First-principles data

[r²SCAN with HSE06 band edges] B-tantalum(V) oxide, Ptᵢ center (remark: further charges may be stable): 300 K emission peak width (FWHM) for capture of a CBM electron by the +1 charge state = 0.65 eV
[HSE06 hybrid DFT] magnesium imide (MgNH) in P6/m, Sc(Mg) center, site 6j at 0.07 0.43 0: E(+/0) - E_VBM = 3.39 eV, donor ionization energy (+/0) = 0.12 eV
[r²SCAN+rVV10 with HSE06 band edges] BiScTe₃ in R3m, Hᵢ center: E(+/-) - E_VBM = 0.70 eV, E_CBM - E(+/-) = 0.59 eV
[HSE06 hybrid DFT] FeTiTaO₆ in P4₂nm, (110) surface, terminated by 3 O over Fe₂Ti₂Ta₂O₆, from the bulk band edges: valence band maximum below the vacuum level = 8.4 eV